Simulation summary

[r²SCAN] V2Ti5B6C3 (#65): shear modulus μ = 214 GPa, E-modulus = 505 GPa
[r²SCAN] (100) rock-salt AgCl surface: ionization potential = 5.70 eV [lab value: AgCl (Fm-3m): ionisation energy 6 eV (photoemission threshold)]
[r2SCANh] WNb10PdSr8Tl4O40 (#6): mass per unit volume = 6.06 g/cm³, E_compound − E_competing phases = 25 meV/atom
[r²SCAN] AgZn6Al17O32 (P-42m), neutral O vacancy, O-rich: defect formation energy = 4.51 eV
[r²SCAN] Ru4TiSi5 (#123): mass per unit volume = 7.08 g/cm³, E_compound − E_competing phases = 56 meV/atom, cohesive energy = 5.99 eV/atom, electronic DOS g(EF) = 0.17 per eV per atom
[r²SCAN] (111) TcNbO4 surface (#60): WF = 4.88 eV
[r²SCAN] (110) GaTaPd2 surface (#225): WF = 4.59 eV
[r²SCAN] NiV3O (#63), NM calculation: enthalpy of formation = -0.86 eV/atom
[r²SCAN] Mg39PbO40 (#69): net magnetization = 0.00 μB/atom
[r²SCAN] RhScSr2O6 (#14): enthalpy of formation = -2.59 eV/atom
[HSE] ScP2O2N3 (#14): calculated direct gap Eg^dir = 4.78 eV
[r²SCAN] Nb4N5 (#87): area-weighted mean surface energy from the Wulff construction = 1.41 J/m², proportion of the equilibrium particle surface occupied by the dominant facet type = 61 %, Wulff shape flatness = 1.04, equilibrium crystal shape (ECS) elongation = 1, sphericity of the Wulff shape = 0.83, E_form (5 nm NP) = -1.089 eV/atom
[r²SCAN] Rb8WMo8Sb6TeO48 (P1), (101) surface (remark: may be polar): surface energy σ = 0.71 J/m²
[HSE06+TS (on r2SCAN+rVV10's structures)] LiSbSeS (#62), scheme: MBD-FI, parts: layers (remark: unreliable with an alkali metal): HSE06+TS exfoliation energy = 53.8 meV/Å^2
[HSE] Pd12Cu4S7 (#217): calculated band-gap energy = 0.00 eV
[HSE06 with spin-orbit coupling where it matters, at 300 K] ordered Ga0.75Al0.25N (#11), carriers: holes: density of states effective mass of holes calculated with the HSE06 hybrid functional = 1.72 m₀
[r²SCAN] CsSc2Zr2N5 (P63/mmc): mass per unit volume = 5.68 g/cm³, E_compound − E_competing phases = 24 meV/atom, cohesive energy = 6.12 eV/atom
[r2SCAN+U] SrNiO3 (P6322): volume = 13.7 Å^3/atom
[the study of adsorption in HSE06+D4 (starting from r2SCAN's structures)] (010) α-V2Mg2O7 surface: E_ads of OH (HSE06+D4) = 2.30 eV
[r2SCAN+rVV10] NiAs-type VP (P63/mmc): shear modulus μ = 113 GPa, E-modulus = 261 GPa
[DFT-LDA] Sc3Hf2TiC4 (P-3m1): mass per unit volume = 6.88 g/cm³, E_compound − E_competing phases = 32 meV/atom, electronic DOS g(EF) = 0.56 per eV per atom
[r2SCAN+rVV10] CuIrCa2 (#160): volume = 26.7 Å^3/atom
[r²SCAN] ordered Na2.5Li0.5O5S (#107): volume = 12.3 Å^3/atom
[r²SCAN] Ni2CoMo (#59): net magnetization = 0.00 μB/atom